According to r2SCAN+rVV10, SnNi₂Sc₂Te in I4̄2d has an elastic shear modulus of 71 GPa and a modulus of elasticity in tension of 175 GPa.
According to r2SCAN meta-GGA, Ru₄Ti₃ScLa₈O₂₄ in P1̄ has an average volume per atom of 12.5 Å^3/atom.